Calculated properties

We ran HISS on a Si vacancy near the interface of HfO2/SiO2 on Si0.75Ge0.25(001) strained to Si (3.1 Å into the Si0.75Ge0.25 from interface 4, the lower (001) face of Si0.75Ge0.25 against SiO2, at a site bonded to 2 Ge + 2 Si) (remark: one site in one model; shallow levels aren't counted; a nearby site is lower; a lower state of another sort isn't counted) and found that its most stable defect charge state with the Fermi energy at the valence-band maximum of Si0.75Ge0.25 is 1 e and its stable charge state for the Fermi level at the Si0.75Ge0.25 conduction band minimum is -2 e.
We ran HSE06 hybrid DFT on an N vacancy with added O near the interface of Si3N4 on Si(001) (2.1 Å into the amorphous Si3N4 from interface 1) (remark: one site in one model; not checked against measurements) and found that its binding energy Eb referenced to an isolated O atom, positive for a bound state, with the defect charge unchanged at 0 is 7.56 eV.
We ran LAK on r2SCAN geometries on an O atom (bonded to 4 Zn; 3.00 Å from the defect) at an O vacancy holding two H (charge +2; as one H on metal and a hydroxyl; the missing O was bonded to 4 Zn; nearest metals Zn at 1.8 Å, Zn at 1.9 Å, Zn at 2.1 Å, Zn at 2.4 Å and Zn at 3.4 Å) in gallium zinc oxide (amorphous, 1 Ga per 2 Zn) (remark: such values missed their lab check; a learned potential made the glass) and found that its ¹⁷O quadrupole coupling constant (C_Q) is -2.63 MHz.
When the aqueous reaction Si(NH2)2(OH)-NHSiH3 + F⁻ (Si–N cleavage, SiN_x cluster model) (2 further explicit waters, etchant at 1 mol/L, associative path) is calculated with PBE0-D3(BJ)/SMD//B3LYP-D4 (remark: this method missed its lab check; in ωB97M-V/SMD it lies below a neighboring minimum, so is no barrier from that side), the ΔG(isolated reactants → TS3) at 25 °C with Si-N bond breaking and H transfer in TS3 is 61.7 kJ mol⁻¹.